Simulation summary

Formula	Symmetry	Case	Theory	Remark	Result
pseudomorphic osmium on iridium (100)	-	2 monolayers	r2SCAN+rVV10	-	work function 5.31 eV; shortest distance from the first layer to substrate Ir 2.75 Å; Bader charge per atom of the first layer 0.20 e; magnitude of the top layer's Hirshfeld spin moment per atom 0.00 μB; top layer's d-band centre relative to the Fermi level -1.60 eV
RhSi	Pnma	unsupported Ø 0.47 nm nanowire with [010] axial orientation, made, 4 atoms per repeat, as Rh2Si2	RPBE on rescaled r2SCAN geometries	this method missed its lab check on elements' work functions	work function 3.56 eV